DFT results

With HSE06, we obtain for HfI14Mg2Sn3 [P1, #1] a heat of formation of -0.85 eV per atom.

Calculations on C40Ge3Si37 [Cm, #8] with r²SCAN+rVV10 yield a heat of formation of -0.27 eV per atom.

Calculations on Hf3TiGe7TcF32 [P1] with r²SCAN+rVV10 yield a heat of formation of -2.94 eV per atom.

With HSE06, we obtain for BeCdO2 [Pna2_1, #33] a heat of formation of -1.87 eV per atom.

Calculations on Fe2Ir2Mg [P4/nmm, #129] with r²SCAN yield a heat of formation of -0.21 eV per atom.

With r²SCAN+rVV10, we obtain for Ac2O7Pb2 [Imma, #74] a heat of formation of -2.32 eV per atom.

Calculations on CsHf4N10RbZr4 [Pmma, #51] with r²SCAN+rVV10 yield a heat of formation of -1.67 eV per atom.

With r²SCAN+rVV10, we obtain for AuIn3P2Te2 [P-4m2, #115] a heat of formation of -0.27 eV per atom.

With PBEsol, we obtain for MgPd3Te4 [P-3m1, #164] a heat of formation of -0.44 eV per atom.

Calculations on MgPt2Sn3 [P4_2/mcm, #132] with r²SCAN yield a heat of formation of -0.58 eV per atom.

With r²SCAN, we obtain for AsC2K [Cmcm, #63] a heat of formation of -0.27 eV per atom.

With r²SCAN+rVV10, we obtain for K3AsO3 [P213] a heat of formation of -1.76 eV per atom.